crystal; space group; case; method; remark; result
(001) La4ZnGa3 surface; I4/mmm; top layer half a plane of ZnGa, then 2 La; r2SCAN; -; "displacement of surface zinc atoms away from the middle of the slab -0.24 Å; displacement of surface gallium atoms away from the middle of the slab -0.38 Å"
CsErZnSe3; Cmcm; hole trapped by its own lattice distortion; r2SCAN+rVV10; no self-trapped carrier was found; self-trapping energy E_ST 0.00 eV
Zn2GeSiP4; I-4; O-for-P substitution; r2SCAN with HSE06 band edges; -; "E_ZPL (hole capture, initial charge -1) 0.99 eV; reorganization energy for hole capture by the q = -1 defect 0.38 eV; ⟨ħω⟩ (h⁺ capture, initial q = -1) 29 meV; Huang–Rhys factor (lower bound) for hole capture in the -1 charge state 13.0; classical barrier for nonradiative hole capture in charge state -1 0.24 eV; luminescence peak if a centre of charge -1 captures a hole radiatively 0.61 eV"
(100) Ca3Pt4Si4 surface; Immm; top layer Ca3Pt4Si4, then Ca3Pt4Si4; r2SCAN; -; displacement of surface platinum atoms away from the middle of the slab -0.23 Å
(031) AuV2S4 surface; Imm2; top layer S, then Au, S and V, from the bulk band edges; HSE06; -; ionisation energy 6.0 eV
15R-ZnS; R3m; N on S's site, site 3a at 0 0 0.32, in the growth that favours it most; r2SCAN with HSE06 band edges; further charges may be stable; formation energy (charge -1, Fermi level at VBM) 3.17 eV
Ba2InRuO6; P-3m1; (0001) surface, ending in half a plane of In over 3 O, from the bulk band edges; HSE06; -; electron affinity 2.9 eV
(10-1) C6H12Ga4O18P6 surface; P-1; top layer half a plane of O, then half a plane of H, half a plane of H, half a plane of O and CO, from the bulk band edges; HSE06; -; ionisation energy 9.8 eV
ordered W0.5Mo0.5S2; P-3m1; native Mo interstitial; r2SCAN+rVV10 with HSE06 band edges; -; "number of unpaired spins in charge state +2 2; number of unpaired spins in charge state +1 1; number of unpaired spins in charge state 0 0.00"
Ba3Sn2O7; I4/mmm; Al on Sn's site; r2SCAN with HSE06 band edges; further charges may be stable; "number of unpaired spins in charge state 0 1; number of unpaired spins in charge state -1 0.00"
(111) pyrite-type RuS2 surface; Pa-3; top layer 3 S, then S; r2SCAN; -; surface formation energy 1.8 J m-2
Ba3P6O6N8; P-3; C-for-N substitution, 2d site at fractional coordinates 1/3, 2/3, 0.57, in equilibrium with the competing phases the host would decompose into; r2SCAN with HSE06 band edges; further charges may be stable; "formation energy (charge 0, Fermi level at VBM) 1.92 eV; formation energy (charge -1, Fermi level at VBM) 3.34 eV"